DFT results

Task: estimate the HSE06 on r²SCAN geometries result for an O atom (neighbours Zn at 1.95 Å (which has 5 O), In at 2.10 Å (6 O), In at 2.10 Å (5 O); H at 2.25 Å; 2.25 Å from the defect) at an O vacancy holding one H (charge -1; as H on metal; the missing O was bonded to 3 In and 1 Zn; nearest metals Zn at 1.6 Å, In at 1.9 Å, In at 2.4 Å, In at 2.4 Å and Ga at 3.5 Å) in amorphous InGaZnO4 (remark: such values missed their lab check; a learned potential made the glass; metals trap two of the electrons, and in HSE06 such forms are almost never as stable as charge +1).
Answer: oxygen-17 quadrupolar coupling C_Q 4.32 MHz and asymmetry parameter η of the electric field gradient tensor 0.39